Computed values

The reaction O-Zr(MeCp)2(OMe)* + H2O → O-Zr(MeCp)2(OH)* + MeOH (co-reactant's ligand exchange; following O-H* + Zr(MeCp)2Me(OMe) → O-Zr(MeCp)2(OMe)* + CH4; the grafted Zr is bonded to one O of the surface) on low-cristobalite SiO₂(101) carrying 4.9 single (Q³) SiOH groups per 100 Å² (computational cell spanning 1.63 nm^2) was studied in HSE06-D3(BJ)//r2SCAN+rVV10 with a ωB97M-V cluster correction (remark: not checked against measurements), where its energy of adsorption of the unreacted species (exothermic taken as negative) equals -0.46 eV, its E(separated products) − E(separated reactants) equals -0.05 eV, its reaction energy from isolated reactants to adsorbed products (before desorption) equals -0.45 eV and its E_des of the gas-phase product equals 0.40 eV.